| Crystal | Symmetry | Method | Enthalpy of mixing ΔH_mix from the F4̄3m end members TiVRhGa and TiWRhGa [meV per atom] | ν_H | Polycrystalline P-wave velocity [km s⁻¹] | v_t (polycrystal) [km s⁻¹] | Debye temperature from elastic wave velocities [K] |
|---|---|---|---|---|---|---|---|
| Ti₃V₂WRh₃Ga₃ | Imm2 | PBEsol | 5.498 | 0.311 | 5.668 | 2.967 | 407.1 |